optB88-vdW//rev-vdW-DF2 run on reaction Ni(dmap)2(g) + 2 SiH4(g) → NiSi2(s) + 2 CH3N(CH3)CH2C(CH3)O(g) + 5 H2(g), dmap: 1-dimethylamino-2-propoxide (remark: this method missed its lab check, putting depositions too far uphill) finished: electronic reaction energy = 0.01 eV, reaction free energy with each gas at 1 bar (200 °C) = -3.26 eV, reaction free energy with each gas at 1 bar (300 °C) = -3.85 eV, reaction free energy with each gas at 1 bar (400 °C) = -4.45 eV
RPBE//rev-vdW-DF2 run on reaction Rh(acac)(cod)(g) + 53/2 O3(g) → Rh(s) + 13 CO2(g) + 7 H2(g) + 53/2 O2(g) + 5/2 H2O(g), acac: acetylacetonate, cod: 1,5-cyclooctadiene (remark: this method missed its lab check, putting depositions too far uphill) finished: electronic reaction energy = -91.20 eV, reaction free energy with each gas at 1 bar (200 °C) = -106.41 eV, reaction free energy with each gas at 1 bar (300 °C) = -109.40 eV, reaction free energy with each gas at 1 bar (400 °C) = -112.34 eV
r2SCAN+rVV10//rev-vdW-DF2 run on reaction Ru(dmbd)(CO)3(g) + 3 HCHO(g) → Ru(s) + CH3CCH(g) + 3 C2H4(g) + 3 CO2(g), dmbd: 2,3-dimethylbutadiene (remark: this method missed its lab check, putting depositions too far uphill) finished: electronic reaction energy = -0.35 eV, reaction free energy with each gas at 1 bar (200 °C) = -2.33 eV, reaction free energy with each gas at 1 bar (300 °C) = -2.74 eV, reaction free energy with each gas at 1 bar (400 °C) = -3.13 eV
RPBE//rev-vdW-DF2 run on reaction Mo(N(CH3)2)4(g) + 2 chd(g) → Mo(s) + 2 cyclo[CH2CH2CH2CH2CHCH](g) + 4 CH3NCH2(g), chd: 1,3-cyclohexadiene (remark: this method missed its lab check, putting depositions too far uphill) finished: electronic reaction energy = -0.13 eV, reaction free energy with each gas at 1 bar (200 °C) = -2.52 eV, reaction free energy with each gas at 1 bar (300 °C) = -2.98 eV, reaction free energy with each gas at 1 bar (400 °C) = -3.43 eV
optB88-vdW//rev-vdW-DF2 run on the reaction TaCl5(g) + 3/2 Si3H8(g) → TaSi2(s) + 5/2 SiCl2(g) + 6 H2(g) (remark: this method missed its lab check, putting depositions too far uphill) finished: electronic reaction energy = 2.01 eV, reaction free energy with each gas at 1 bar (200 °C) = -1.61 eV, reaction free energy with each gas at 1 bar (300 °C) = -2.29 eV, reaction free energy with each gas at 1 bar (400 °C) = -2.97 eV
rev-vdW-DF2 run on the reaction Co(tmeda)Cl2(g) + 3 SiH3N(CH3)2(g) → CoSi2(s) + tmeda(g) + 3 CH3NCH2(g) + SiCl2(g) + 6 H2(g), tmeda: tetramethylethylenediamine (remark: this method missed its lab check, putting depositions too far uphill) finished: electronic reaction energy = 3.06 eV, reaction free energy with each gas at 1 bar (200 °C) = -1.96 eV, reaction free energy with each gas at 1 bar (300 °C) = -2.82 eV, reaction free energy with each gas at 1 bar (400 °C) = -3.70 eV
RPBE//rev-vdW-DF2 run on reaction MoI4(g) + Si3H8(g) → MoSi2(s) + SiI4(g) + 4 H2(g) (remark: this method missed its lab check, putting depositions too far uphill) finished: electronic reaction energy = -2.79 eV, reaction free energy with each gas at 1 bar (200 °C) = -4.05 eV, reaction free energy with each gas at 1 bar (300 °C) = -4.28 eV, reaction free energy with each gas at 1 bar (400 °C) = -4.52 eV
rev-vdW-DF2 run on reaction 2 Ta(CH3O)5(g) + 11 [Al(CH3)2Cl]2(g) → Ta2Al(s) + 10 Al(CH3O)(CH3)2(g) + 11 Al(CH3)Cl2(g) + 13 CH3(g) (remark: this method missed its lab check, putting depositions too far uphill) finished: electronic reaction energy = 37.84 eV, reaction free energy with each gas at 1 bar (200 °C) = 19.29 eV, reaction free energy with each gas at 1 bar (300 °C) = 15.84 eV, reaction free energy with each gas at 1 bar (400 °C) = 12.43 eV
RPBE//rev-vdW-DF2 run on reaction RuSi(s) + SiH2Cl2(g) → 1/2 Ru2Si3(s) + 1/2 SiCl4(g) + H2(g) (remark: not checked against measurements) finished: electronic reaction energy = -0.23 eV, reaction free energy with each gas at 1 bar (200 °C) = -0.40 eV, reaction free energy with each gas at 1 bar (300 °C) = -0.43 eV, reaction free energy with each gas at 1 bar (400 °C) = -0.46 eV
optB88-vdW//rev-vdW-DF2 run on reaction 2 Ni(iPr-dad)2(g) + 1/2 Si2Cl6(g) → Ni2Si(s) + 4 CH3CHCH2(g) + 4 CH3CN(g) + 4 C2H2(g) + 4 HCN(g) + 13/2 H2(g) + 3 HCl(g), iPr-dad: 1,4-diisopropyl-1,4-diazabutadiene (remark: this method missed its lab check, putting depositions too far uphill) finished: electronic reaction energy = 24.56 eV, reaction free energy with each gas at 1 bar (200 °C) = 4.04 eV, reaction free energy with each gas at 1 bar (300 °C) = 0.40 eV, reaction free energy with each gas at 1 bar (400 °C) = -3.25 eV
r2SCAN+rVV10//rev-vdW-DF2 run on the reaction IrH(PF3)4(g) + SiHCl3(g) + 1/2 H2(g) → IrSi(s) + 4 PF3(g) + 3 HCl(g) (remark: this method missed its lab check, putting depositions too far uphill) finished: electronic reaction energy = 3.96 eV, reaction free energy with each gas at 1 bar (200 °C) = 0.39 eV, reaction free energy with each gas at 1 bar (300 °C) = -0.29 eV, reaction free energy with each gas at 1 bar (400 °C) = -0.95 eV
rev-vdW-DF2 run on reaction Ru(EtCp)(dmpd)(g) → Ru(s) + 9 C(s) + 5 CH4(g), dmpd: 2,4-dimethylpentadienyl (remark: this method missed its lab check, putting depositions too far uphill) finished: electronic reaction energy = -5.27 eV, reaction free energy with each gas at 1 bar (200 °C) = -7.92 eV, reaction free energy with each gas at 1 bar (300 °C) = -8.41 eV, reaction free energy with each gas at 1 bar (400 °C) = -8.88 eV
RPBE//rev-vdW-DF2 run on the reaction Mo(s) + MoO2Cl2(g) → MoCl2(s) + MoO2(s) (remark: this method missed its lab check, putting depositions too far uphill) finished: electronic reaction energy = -0.61 eV, reaction free energy with each gas at 1 bar (200 °C) = 0.58 eV, reaction free energy with each gas at 1 bar (300 °C) = 0.81 eV, reaction free energy with each gas at 1 bar (400 °C) = 1.04 eV
rev-vdW-DF2 run on reaction 4 Al(CH3CH(CH2)CH3)3(g) + 1/2 [RhCl3]2(g) → RhAl(s) + 3 Al(CH3CH(CH2)CH3)2Cl(g) + 6 CH3C(CH2)CH3(g) + 3 H2(g) (remark: this method missed its lab check, putting depositions too far uphill) finished: electronic reaction energy = -3.27 eV, reaction free energy with each gas at 1 bar (200 °C) = -9.45 eV, reaction free energy with each gas at 1 bar (300 °C) = -10.55 eV, reaction free energy with each gas at 1 bar (400 °C) = -11.66 eV
r2SCAN+rVV10//rev-vdW-DF2 run on reaction Sc(Me-amd)Cp2(g) + 4 Al(CH3)3(g) → Al3Sc(s) + AlCp(g) + CpH(g) + CH3NCCH2(g) + 6 C2H4(g) + HCN(g) + 7 H2(g), Me-amd: N,N'-dimethylacetamidinate (remark: this method missed its lab check, putting depositions too far uphill) finished: electronic reaction energy = 14.50 eV, reaction free energy with each gas at 1 bar (200 °C) = 6.52 eV, reaction free energy with each gas at 1 bar (300 °C) = 5.15 eV, reaction free energy with each gas at 1 bar (400 °C) = 3.78 eV
RPBE//rev-vdW-DF2 run on net ALD reaction TiI4(g) + 4 SiH4(g) → TiSi2(s) + 8 H2(g) + 2 SiI2(g) (remark: this method missed its lab check, putting depositions too far uphill) finished: electronic reaction energy = 2.75 eV, reaction free energy with each gas at 1 bar (200 °C) = -0.34 eV, reaction free energy with each gas at 1 bar (300 °C) = -0.91 eV, reaction free energy with each gas at 1 bar (400 °C) = -1.51 eV
optB88-vdW//rev-vdW-DF2 run on the reaction Ir(CH2CHCHCH2)Cp(g) + 47/2 O3(g) → Ir(s) + 9 CO2(g) + 47/2 O2(g) + 11/2 H2O(g) (remark: this method missed its lab check, putting depositions too far uphill) finished: electronic reaction energy = -82.65 eV, reaction free energy with each gas at 1 bar (200 °C) = -91.50 eV, reaction free energy with each gas at 1 bar (300 °C) = -93.45 eV, reaction free energy with each gas at 1 bar (400 °C) = -95.34 eV
rev-vdW-DF2 run on the reaction 4 RhSi(s) + RhCp(CO)2(g) → Rh5Si3(s) + SiO2(s) + 23/4 C(s) + 5/4 CH4(g) (remark: this method missed its lab check, putting depositions too far uphill) finished: electronic reaction energy = -7.81 eV, reaction free energy with each gas at 1 bar (200 °C) = -7.38 eV, reaction free energy with each gas at 1 bar (300 °C) = -7.29 eV, reaction free energy with each gas at 1 bar (400 °C) = -7.20 eV
r2SCAN+rVV10//rev-vdW-DF2 run on reaction 86 TiAl(s) + [Al(N(CH3)2)3]2(g) → 44 TiAl2(s) + 6 Ti2N(s) + 18 TiH2(s) + 12 TiC(s) (remark: this method missed its lab check, putting depositions too far uphill) finished: electronic reaction energy = -57.40 eV, reaction free energy with each gas at 1 bar (200 °C) = -55.75 eV, reaction free energy with each gas at 1 bar (300 °C) = -54.76 eV, reaction free energy with each gas at 1 bar (400 °C) = -53.85 eV
RPBE//rev-vdW-DF2 run on the reaction 3 Rh(CH2CHCH2)(CO)2(g) + 4 SiH3CH3(g) → Rh3Si4(s) + 13/3 CH3CHCH2(g) + 6 CO(g) + 13/2 H2(g) (remark: this method missed its lab check, putting depositions too far uphill) finished: electronic reaction energy = 0.20 eV, reaction free energy with each gas at 1 bar (200 °C) = -6.06 eV, reaction free energy with each gas at 1 bar (300 °C) = -7.24 eV, reaction free energy with each gas at 1 bar (400 °C) = -8.42 eV
RPBE//rev-vdW-DF2 run on reaction Al(CH3)3(g) + RuO4(g) → RuAl(s) + 3/2 C2H6(g) + 2 O2(g) (remark: this method missed its lab check, putting depositions too far uphill) finished: electronic reaction energy = 1.33 eV, reaction free energy with each gas at 1 bar (200 °C) = 0.73 eV, reaction free energy with each gas at 1 bar (300 °C) = 0.58 eV, reaction free energy with each gas at 1 bar (400 °C) = 0.44 eV
RPBE//rev-vdW-DF2 run on reaction Ni(tmeda)Cl2(g) + 2 Al(C2H5)3(g) → Ni(s) + 2 Al(C2H5)2Cl(g) + tmeda(g) + C2H4(g) + C2H6(g), tmeda: tetramethylethylenediamine (remark: this method missed its lab check, putting depositions too far uphill) finished: electronic reaction energy = -2.07 eV, reaction free energy with each gas at 1 bar (200 °C) = -3.73 eV, reaction free energy with each gas at 1 bar (300 °C) = -4.04 eV, reaction free energy with each gas at 1 bar (400 °C) = -4.35 eV
r2SCAN+rVV10//rev-vdW-DF2 run on the reaction 15/4 Mo3Si(s) + Si3H8(g) → 9/4 Mo5Si3(s) + 4 H2(g) (remark: not checked against measurements) finished: electronic reaction energy = -3.02 eV, reaction free energy with each gas at 1 bar (200 °C) = -4.50 eV, reaction free energy with each gas at 1 bar (300 °C) = -4.78 eV, reaction free energy with each gas at 1 bar (400 °C) = -5.05 eV
rev-vdW-DF2 run on reaction RuH2(PF3)4(g) + 3 [AlH(CH3)2]2(g) → RuAl6(s) + 4 PF3(g) + 4 H2(g) + 12 CH3(g) (remark: this method missed its lab check, putting depositions too far uphill) finished: electronic reaction energy = 23.32 eV, reaction free energy with each gas at 1 bar (200 °C) = 11.31 eV, reaction free energy with each gas at 1 bar (300 °C) = 9.13 eV, reaction free energy with each gas at 1 bar (400 °C) = 6.97 eV
optB88-vdW//rev-vdW-DF2 run on the reaction NbCp(CO)4(g) + 2 SiH4(g) → NbSi2(s) + 5/3 CH3CCH(g) + 4 CO(g) + 19/6 H2(g) (remark: this method missed its lab check, putting depositions too far uphill) finished: electronic reaction energy = 4.40 eV, reaction free energy with each gas at 1 bar (200 °C) = 0.22 eV, reaction free energy with each gas at 1 bar (300 °C) = -0.59 eV, reaction free energy with each gas at 1 bar (400 °C) = -1.39 eV
RPBE//rev-vdW-DF2 run on reaction 1/2 [RhCl3]2(g) + 3 SiH3Cl(g) → RhSi(s) + 2 SiHCl3(g) + 7/2 H2(g) (remark: this method missed its lab check, putting depositions too far uphill) finished: electronic reaction energy = -5.42 eV, reaction free energy with each gas at 1 bar (200 °C) = -6.28 eV, reaction free energy with each gas at 1 bar (300 °C) = -6.44 eV, reaction free energy with each gas at 1 bar (400 °C) = -6.60 eV
rev-vdW-DF2 run on reaction AlI3(g) + 1/4 [CuCl]4(g) → Cu(s) + AlClI2(g) + 1/2 I2(g) (remark: this method missed its lab check, putting depositions too far uphill) finished: electronic reaction energy = -0.21 eV, reaction free energy with each gas at 1 bar (200 °C) = -0.33 eV, reaction free energy with each gas at 1 bar (300 °C) = -0.35 eV, reaction free energy with each gas at 1 bar (400 °C) = -0.38 eV
rev-vdW-DF2 run on reaction Ru(Me-amd)2(CO)2(g) + SiH3N(CH3)2(g) → RuSi(s) + 2 CH3NCCH2(g) + CH3NCH2(g) + 2 HCN(g) + 2 CO(g) + 5 H2(g), Me-amd: N,N'-dimethylacetamidinate (remark: this method missed its lab check, putting depositions too far uphill) finished: electronic reaction energy = 9.09 eV, reaction free energy with each gas at 1 bar (200 °C) = 1.07 eV, reaction free energy with each gas at 1 bar (300 °C) = -0.32 eV, reaction free energy with each gas at 1 bar (400 °C) = -1.72 eV
RPBE//rev-vdW-DF2 run on the reaction 3 Ir(CH2CHCH2)3(g) + SiH2Cl2(g) → Ir3Si(s) + 9/2 CH3CHCH2(g) + 9/2 CH2CCH2(g) + 2 HCl(g) (remark: this method missed its lab check, putting depositions too far uphill) finished: electronic reaction energy = 0.16 eV, reaction free energy with each gas at 1 bar (200 °C) = -6.27 eV, reaction free energy with each gas at 1 bar (300 °C) = -7.50 eV, reaction free energy with each gas at 1 bar (400 °C) = -8.72 eV
r2SCAN+rVV10//rev-vdW-DF2 run on the reaction 5 TiSi(s) + Si2Cl6(g) → 7/2 TiSi2(s) + 3/2 TiCl4(g) (remark: this method missed its lab check, putting depositions too far uphill) finished: electronic reaction energy = -0.62 eV, reaction free energy with each gas at 1 bar (200 °C) = -1.13 eV, reaction free energy with each gas at 1 bar (300 °C) = -1.23 eV, reaction free energy with each gas at 1 bar (400 °C) = -1.32 eV
r2SCAN+rVV10//rev-vdW-DF2 run on reaction 2 Ru(dmbd)(CO)3(g) + 3 SiH4(g) → Ru2Si3(s) + 6 C2H2(g) + 6 CO(g) + 10 H2(g), dmbd: 2,3-dimethylbutadiene (remark: this method missed its lab check, putting depositions too far uphill) finished: electronic reaction energy = 18.91 eV, reaction free energy with each gas at 1 bar (200 °C) = 5.90 eV, reaction free energy with each gas at 1 bar (300 °C) = 3.58 eV, reaction free energy with each gas at 1 bar (400 °C) = 1.24 eV
optB88-vdW//rev-vdW-DF2 run on reaction 17/3 NiAl(s) + NiCp(NO)(g) → 4/3 Ni5Al3(s) + 1/3 Al2O3(s) + AlN(s) + 15/4 C(s) + 5/4 CH4(g) (remark: this method missed its lab check, putting depositions too far uphill) finished: electronic reaction energy = -9.89 eV, reaction free energy with each gas at 1 bar (200 °C) = -9.52 eV, reaction free energy with each gas at 1 bar (300 °C) = -9.44 eV, reaction free energy with each gas at 1 bar (400 °C) = -9.35 eV